First-principles data

hexagonal ScNiSn (P63/mmc, no. 194) by r2SCAN meta-GGA → ΔH_f -0.59 eV per atom
tetragonal TlCu2VO4 (P42/n, no. 86) by r2SCAN meta-GGA → ΔH_f -1.41 eV per atom
monoclinic NaFe2O2N (Cc, no. 9) by r2SCAN meta-GGA → ΔH_f -1.19 eV per atom
tetragonal BaLa3O4Cl4 (P4mm, no. 99) by DFT (PBE) → ΔH_f -2.85 eV per atom
tetragonal Ra2TeF2 (P4/mmm, no. 123) by r²SCANh → ΔH_f -3.26 eV per atom
hexagonal Gd3PdAl5 (P-62m, no. 189) by r2SCAN meta-GGA → ΔH_f -0.65 eV per atom
KMnSi2O6 (C2/c) by r²SCAN+U → ΔH_f -2.69 eV per atom
orthorhombic VCoAs (Pnma, no. 62) by DFT-LDA → ΔH_f -0.52 eV per atom
tetragonal CrGeO4 (I41/a, no. 88) by HSE06 hybrid DFT → ΔH_f -1.78 eV per atom
hexagonal CaRe3B4 (P63/m, no. 176) by r2SCAN meta-GGA → ΔH_f -0.19 eV per atom
ThTl2In (P4/mmm) by r2SCAN meta-GGA → ΔH_f -0.30 eV per atom
orthorhombic TlCu2F7 (Imma, no. 74) by r²SCAN+rVV10 → ΔH_f -1.87 eV per atom